DFT results

formula	case	functional	remark	result
uncoated hexagonal La₂O₃ (0001)	ordered monolayer of the amine C8H19N (R-NH2 → RNH2*, R = octyl), surface density 4.99 molecules per nm², 2 in each cell	r2SCAN+rVV10 on rev-vdW-DF2 geometries	this kind of calculation missed its lab check; such changes were mostly too negative	work function change upon coating (vacuum level shift, no band bending) -1.38 eV
bare AlN(10-10)	ordered monolayer of the thiol C6H5F9S (R-SH → RS* + H*, R = 1H,1H,2H,2H-perfluorohexyl, H* on a surface anion), 3.24 molecules per nm², 1 per cell	optB88-vdW on rev-vdW-DF2 geometries	this kind of calculation missed its lab check; such changes were mostly too negative	work function change upon coating (vacuum level shift, no band bending) 0.64 eV
pristine (111) facet of Au	ordered monolayer of the phosphonic acid C4H11O3P (R-PO(OH)2 → RPO3* + H2, R = butyl), surface density 4.58 molecules per nm², 1 in each cell	r2SCAN+rVV10 on rev-vdW-DF2 geometries	this kind of calculation missed its lab check; such changes were mostly too negative; without the herringbone reconstruction	coating-induced work function change 0.29 eV
uncoated NiAl(110) substrate	ordered monolayer of the phosphonic acid C10H6F17O3P (R-PO(OH)2 → RPO3* + H2, R = 1H,1H,2H,2H-perfluorodecyl), surface density 2.47 molecules per nm², 2 in each cell	optB88-vdW on rev-vdW-DF2 geometries	this kind of calculation missed its lab check; such changes were mostly too negative; noisy by about 0.05 eV	coating-induced work function change -0.16 eV
pristine (0001) facet of Ru	ordered monolayer of the phosphonic acid C7H9O3P (R-PO(OH)2 → RPO3H* + ½ H2, R = benzyl), surface density 3.97 molecules per nm², 2 in each cell	r2SCAN+rVV10 on rev-vdW-DF2 geometries	this kind of calculation missed its lab check; such changes were mostly too negative	coating-induced work function change -2.32 eV
pristine (0001) facet of Ti	ordered monolayer of the amine C6H7N (R-NH2 → RNH2*, R = phenyl), surface density 3.37 molecules per nm², 1 in each cell	optB88-vdW on rev-vdW-DF2 geometries	this kind of calculation missed its lab check; r2SCAN+rVV10's magnetism here may be an artefact; such changes were mostly too negative; noisy by about 0.05 eV; a ring has leant over, and binds through its carbons; without spin, though the layer may be magnetic	coating-induced work function change -1.94 eV
uncoated RuAl(110) substrate	ordered monolayer of the thiol C18H38S (R-SH → RS* + ½ H2, R = octadecyl), surface density 5.32 molecules per nm², 2 in each cell	BEEF-vdW on rev-vdW-DF2 geometries	this kind of calculation missed its lab check; r2SCAN+rVV10's magnetism here may be an artefact; such changes were mostly too negative	coating-induced work function change -1.33 eV
bare Re(0001)	ordered monolayer of the thiol C4H10S (R-SH → RS* + ½ H2, R = butyl), 3.81 molecules per nm², 1 per cell	optB88-vdW on rev-vdW-DF2 geometries	this kind of calculation missed its lab check; such changes were mostly too negative; noisy by about 0.05 eV	coating-induced work function change -2.07 eV
uncoated GaN(101̄0) substrate	ordered monolayer of the amine C12H27N (R-NH2 → RNH2*, R = dodecyl), surface density 3.04 molecules per nm², 1 in each cell	BEEF-vdW on rev-vdW-DF2 geometries	this kind of calculation missed its lab check; such changes were mostly too negative; protons moved, so the layer isn't quite the equation's product	work function change upon coating (vacuum level shift, no band bending) -0.64 eV
uncoated MgO(100) substrate	ordered monolayer of the carboxylic acid C7H6O2 (R-COOH → RCOO* + H*, R = phenyl, H* on a surface anion), surface density 3.79 molecules per nm², 2 in each cell	r2SCAN+rVV10 on rev-vdW-DF2 geometries	this kind of calculation missed its lab check; such changes were mostly too negative	work function change upon coating (vacuum level shift, no band bending) 0.39 eV
pristine (110) facet of W	ordered monolayer of C6H6O (R-OH → RO* + ½ H2, R = phenyl), surface density 4.04 molecules per nm², 2 in each cell	rev-vdW-DF2	this kind of calculation missed its lab check; such changes were mostly too negative; a ring has leant over, and binds through its carbons	coating-induced work function change -1.22 eV
clean rutile GeO₂ (110) surface	ordered monolayer of the amine C12H27N (R-NH2 → RNH2*, R = dodecyl), surface density 3.74 molecules per nm², 2 in each cell	optB88-vdW on rev-vdW-DF2 geometries	this kind of calculation missed its lab check; sensitive to the slab's thickness; such changes were mostly too negative	work function change upon coating (vacuum level shift, no band bending) -3.24 eV
pristine (111) facet of Rh	ordered monolayer of the amine C8H19N (R-NH2 → RNH2*, R = octyl), surface density 5.36 molecules per nm², 1 in each cell	BEEF-vdW on rev-vdW-DF2 geometries	this kind of calculation missed its lab check; such changes were mostly too negative	coating-induced work function change -3.30 eV
bare tetragonal SrTiO3(001), TiO2-ended	ordered monolayer of the amine C6H7N (R-NH2 → RNH2*, R = phenyl), surface density 2.2 molecules per nm², 2 in each cell	optB88-vdW on rev-vdW-DF2 geometries	this kind of calculation missed its lab check; such changes were mostly too negative	work function change upon coating (vacuum level shift, no band bending) -1.28 eV
pristine (111) facet of Ni	ordered monolayer of the thiol C6HF5S (R-SH → RS* + ½ H2, R = pentafluorophenyl), surface density 2.75 molecules per nm², 1 in each cell	r2SCAN+rVV10 on rev-vdW-DF2 geometries	this kind of calculation missed its lab check; such changes were mostly too negative; a lower structure may have been missed	coating-induced work function change -0.27 eV
bare CoSi2(111), ending in a Si-Co-Si trilayer	ordered monolayer of the thiol C10H5F17S (R-SH → RS* + ½ H2, R = 1H,1H,2H,2H-perfluorodecyl), surface density 3.28 molecules per nm², 2 in each cell	optB88-vdW on rev-vdW-DF2 geometries	this kind of calculation missed its lab check; such changes were mostly too negative; noisy by about 0.05 eV	coating-induced work function change -0.05 eV
pristine (010) surface of β-Ga₂O₃	ordered monolayer of the thiol C8H18S (R-SH → RS* + H*, R = octyl, H* on a surface anion), surface density 1.46 molecules per nm², 1 in each cell	optB88-vdW on rev-vdW-DF2 geometries	this kind of calculation missed its lab check; such changes were mostly too negative	work function change upon coating (vacuum level shift, no band bending) -1.32 eV
α-quartz SiO2(10-10) with 7.6 vicinal silanols per nm²	ordered monolayer of the silanetriol C6H8O3Si (O-H* + R-Si(OH)3 → O-Si(OH)2R* + H2O, R = phenyl), surface density 3.82 molecules per nm², 2 in each cell	r2SCAN+rVV10 on rev-vdW-DF2 geometries	this kind of calculation missed its lab check; such changes were mostly too negative; the silanes aren't cross-linked	work function change upon coating (vacuum level shift, no band bending) -0.69 eV
bare Mo(110)	ordered monolayer of the carboxylic acid C8H8O2 (R-COOH → RCOO* + ½ H2, R = benzyl), 3.58 molecules per nm², 1 per cell	r2SCAN+rVV10 on rev-vdW-DF2 geometries	this kind of calculation missed its lab check; such changes were mostly too negative; a carboxylate has bent over, and binds through its carbon too	coating-induced work function change -0.80 eV
bare Ir(111)	ordered monolayer of the phosphonic acid C11H25O3P (R-PO(OH)2 → RPO3H* + ½ H2, R = undecyl), 5.24 molecules per nm², 1 per cell	optB88-vdW on rev-vdW-DF2 geometries	this kind of calculation missed its lab check; such changes were mostly too negative; noisy by about 0.05 eV	coating-induced work function change -2.60 eV
clean rutile SnO₂ (110) surface	ordered monolayer of the carboxylic acid C5H10O2 (R-COOH → RCOO* + H*, R = butyl, H* on a surface anion), surface density 3.11 molecules per nm², 2 in each cell	rev-vdW-DF2	this kind of calculation missed its lab check; sensitive to the slab's thickness; such changes were mostly too negative	work function change upon coating (vacuum level shift, no band bending) -1.77 eV
bare TiC(100)	ordered monolayer of the thiol C4H10S (R-SH → RS* + ½ H2, R = butyl), 4.29 molecules per nm², 2 per cell	BEEF-vdW on rev-vdW-DF2 geometries	this kind of calculation missed its lab check; such changes were mostly too negative	coating-induced work function change -1.88 eV
bare Pd(111)	ordered monolayer of the thiol C6H6S (R-SH → RS* + ½ H2, R = phenyl), 4.36 molecules per nm², 2 per cell	r2SCAN+rVV10 on rev-vdW-DF2 geometries	this kind of calculation missed its lab check; r2SCAN+rVV10's magnetism here may be an artefact; such changes were mostly too negative	coating-induced work function change -1.79 eV
4H-SiC(0001), with one OH on each top Si atom	ordered monolayer of the aminosilane C16H34F3NSi (O-H* + R-SiMe2(NMe2) → O-SiMe2R* + HNMe2, R = 12,12,12-trifluorododecyl), surface density 2.04 molecules per nm², 1 in each cell	rev-vdW-DF2	this kind of calculation missed its lab check; on the hexagonally stacked one of this polytype's two terraces; such changes were mostly too negative; the uncoated slab has two close forms, which differ in work function; the reference surface relaxed to a lower form	work function change upon coating (vacuum level shift, no band bending) 0.65 eV
bare TiN(100)	ordered monolayer of the sulfonic acid C8H18O3S (R-SO3H → RSO3* + ½ H2, R = octyl), 3.2 molecules per nm², 2 per cell	rev-vdW-DF2	this kind of calculation missed its lab check; such changes were mostly too negative	coating-induced work function change 0.41 eV
pristine (110) facet of Nb	ordered monolayer of the thiol C8H18S (R-SH → RS* + ½ H2, R = octyl), surface density 5.21 molecules per nm², 2 in each cell	rev-vdW-DF2	this kind of calculation missed its lab check; such changes were mostly too negative	coating-induced work function change -2.33 eV
bare θ-TaN(0001), ending in Ta	ordered monolayer of the amine C8H19N (R-NH2 → RNH2*, R = octyl), 5.38 molecules per nm², 2 per cell	BEEF-vdW on rev-vdW-DF2 geometries	this kind of calculation missed its lab check; such changes were mostly too negative	coating-induced work function change -3.10 eV
hydroxylated α-Al₂O₃(0001) (15.3 bridging OH/nm²)	ordered monolayer of the aminosilane C10H16F9NSi (O-H* + R-SiMe2(NMe2) → O-SiMe2R* + HNMe2, R = 1H,1H,2H,2H-perfluorohexyl), surface density 3.41 molecules per nm², 2 in each cell	BEEF-vdW on rev-vdW-DF2 geometries	this kind of calculation missed its lab check; such changes were mostly too negative	work function change upon coating (vacuum level shift, no band bending) 2.42 eV
pristine (0001) facet of Co	ordered monolayer of the carboxylic acid C13H10O2 (R-COOH → RCOO* + ½ H2, R = biphenyl-4-yl), surface density 4.76 molecules per nm², 2 in each cell	rev-vdW-DF2	this kind of calculation missed its lab check; such changes were mostly too negative	coating-induced work function change -1.83 eV
pristine (111) facet of Pt	ordered monolayer of the carboxylic acid C7H5F9O2 (R-COOH → RCOO* + ½ H2, R = 1H,1H,2H,2H-perfluorohexyl), surface density 3.75 molecules per nm², 1 in each cell	optB88-vdW on rev-vdW-DF2 geometries	this kind of calculation missed its lab check; such changes were mostly too negative; noisy by about 0.05 eV	coating-induced work function change 0.08 eV
bare monoclinic ZrO2(001)	ordered monolayer of the amine C10H6F17N (R-NH2 → RNH2*, R = 1H,1H,2H,2H-perfluorodecyl), 1.86 molecules per nm², 1 per cell	BEEF-vdW on rev-vdW-DF2 geometries	this kind of calculation missed its lab check; such changes were mostly too negative; the surface may rebuild to a lower form	work function change upon coating (vacuum level shift, no band bending) -0.53 eV
bare tetragonal W2N(001), of the β-Mo2N type	ordered monolayer of the phosphonic acid C4H11O3P (R-PO(OH)2 → RPO3H* + ½ H2, R = butyl), 3.64 molecules per nm², 2 per cell	BEEF-vdW on rev-vdW-DF2 geometries	this kind of calculation missed its lab check; such changes were mostly too negative	coating-induced work function change -1.91 eV